Task: estimate the r²SCAN+rVV10 result for Fm-3m LaSe(100) on P63mc BeO(10-10) (remark: this method failed a lab check: work of separation).
Answer: work of separation (WoS) 1.20 J/m²

Q: What does r²SCAN+rVV10 give for hexagonal La(0001) on an Au(111) substrate?
A: The work of separation (WoS) is 3.07 J/m², the minimum interfacial distance is 2.94 Å and the contact potential difference Φ(film) − Φ(substrate) is -1.89 eV.